[r2SCAN+U] ilmenite-type MnNiO3: hole eff. mass (ab plane) = 2.1 m0, hole effective mass along the c axis = 1.6 m0
[r2SCAN+rVV10] C2H7GdO8S [P-1]: hole band mass in a direction inclined at 13° to [100] = 13 m0, hole effective mass at 15° from the c axis = 33 m0